First-principles data

We ran diffusion Monte Carlo on cohesion (with LDA's fixed nodes) on TeBr (C2/m) and found that its cohesive energy E_coh from diffusion quantum Monte Carlo is 2.068 eV/atom.
We ran diffusion Monte Carlo on cohesion (with LDA's fixed nodes) on Ba5OS4 (R-3m) and found that its cohesive energy E_coh from diffusion quantum Monte Carlo is 4.94 eV/atom.
When K2Si4O9 (P63/m) is calculated with diffusion Monte Carlo on cohesion (with LDA's fixed nodes), the cohesive energy E_coh from diffusion quantum Monte Carlo is 5.93 eV/atom.
We ran diffusion Monte Carlo on cohesion (with LDA's fixed nodes) on SrCa2N2 (P-3m1) and found that its cohesive energy E_coh from diffusion quantum Monte Carlo is 3.76 eV/atom.
We ran diffusion Monte Carlo on cohesion (with LDA's fixed nodes) on BaSrSiSe4 (P2_1/m) and found that its cohesive energy E_coh from diffusion quantum Monte Carlo is 4.37 eV/atom.
When ordered MgSe0.2S0.8 (I4/mmm) is calculated with diffusion Monte Carlo on cohesion (with LDA's fixed nodes), the cohesive energy E_coh from diffusion quantum Monte Carlo is 3.85 eV/atom.
When K-phase YSiO2N (C2/c) is calculated with diffusion Monte Carlo on cohesion (with LDA's fixed nodes), the cohesive energy E_coh from diffusion quantum Monte Carlo is 6.754 eV/atom.
Measurements on BeSe (F-43m) find a cohesive energy of 725 kJ/mol (heats of formation). When zinc-blende BeSe (F-43m) is calculated with diffusion Monte Carlo on cohesion (with LDA's fixed nodes), the cohesive energy E_coh from diffusion quantum Monte Carlo is 3.98 eV/atom.
Measurements on SiC (phase not stated) find a cohesive energy of 1230 kJ/mol (enthalpy of atomization). When 8H-SiC is calculated with diffusion Monte Carlo on cohesion (with LDA's fixed nodes), the cohesive energy E_coh from diffusion quantum Monte Carlo is 6.50 eV/atom.
We ran diffusion Monte Carlo on cohesion (with LDA's fixed nodes) on Li2CaI4 (C2/m) and found that its cohesive energy E_coh from diffusion quantum Monte Carlo is 3.132 eV/atom.
When Na6OTe2 (P-3m1) is calculated with diffusion Monte Carlo on cohesion (with LDA's fixed nodes), the cohesive energy E_coh from diffusion quantum Monte Carlo is 2.75 eV/atom.
When MgAl10O16 (Cm) is calculated with diffusion Monte Carlo on cohesion (with LDA's fixed nodes), the cohesive energy E_coh from diffusion quantum Monte Carlo is 6.33 eV/atom.